DFT results

BaPRuZn (No. 129) was studied in DFT (r2SCAN), where its wavelength (dip in reflectance) equals 440 nm and its reflectance (dip in reflectance) equals 34 %.
Within DFT (r2SCAN), CoGaGe (No. 62) is found to have a wavelength (dip in reflectance) of 390 nm and a reflectance (dip in reflectance) of 40 %.
SrAu4Ga8Si (P4mm) was studied in DFT (r2SCAN), where its wavelength (dip in reflectance) equals 600 nm and its reflectance (dip in reflectance) equals 58 %.
Cu3S4Ti (No. 215) was studied in DFT (r2SCAN), where its wavelength (dip in reflectance) equals 560 nm and its reflectance (dip in reflectance) equals 31 %.